First-principles data

According to DFT-r2SCAN, an O atom (bonded to 3 In and 1 Ga; 2.25 Å from the defect) at interstitial H (charge -1; as H on metal; nearest metals In at 1.7 Å, In at 2.1 Å, In at 3.1 Å, Ga at 3.2 Å and Ga at 3.4 Å) in a-In–Ga–Zn–O with cation ratio In:Ga:Zn = 4:1:1 (remark: such values missed their lab check; a learned potential made the glass; usually not the lowest form at this charge) has an oxygen-17 quadrupolar coupling C_Q of 1.91 MHz and an asymmetry η_Q of the quadrupole coupling tensor of 0.79.